Simulation summary

- Sr4Zr3TiO12 [P21]: derived from HSE06, and from the study of self-trapping (r²SCAN, with the carrier's self-interaction removed), with any spin-orbit correction calculated band gap (including any spin-orbit correction) minus the self-trapped electron level depth 3.11 eV
- TiMoN2 [P63/mmc], (20-21) surface: r2SCAN surface energy 2.2 J/m2
- LaNi5Si3 [No. 63], point defect H_i: r2SCAN binding energy for single-H insertion -0.05 eV, volume change on inserting one H atom 2.4 Å3, change in total magnetic moment of the cell on adding one H atom 0.00 μB
- PrInO3 [No. 62]: r2SCAN atomic volume 14 Å³/atom
- YBiTe3 [No. 160], neutral point defect V_Bi: r²SCAN+rVV10 (remark: unsure) change in net magnetic moment per vacancy 0.00 μB
- CuIn2AsTe2 [I-4m2], temperature: 300: Boltzmann equation in r²SCAN (remark: without scattering by electrons) κl,avg (300 K, phonon BTE, r2SCAN) 8.75 W/mK, lowest principal lattice thermal conductivity at room temperature from the phonon Boltzmann equation with r2SCAN force constants 6.75 W/mK, lattice thermal conductivity anisotropy ratio κ_max/κ_min at room temperature (BTE, r2SCAN) 1.44
- HgZn15Si8O32 [P1]: r²SCANh atomic volume 13 Å³/atom
- FeRh4Si2 (101) surface [No. 62]: r2SCAN vacuum work function 4.4 eV